First-principles data

According to r2SCAN+rVV10, a film of Ag(111) on Ca2Ta2O7(110) has a d_min (film–substrate) of 2.34 Å and an interface dipole Δ of 0.50 eV.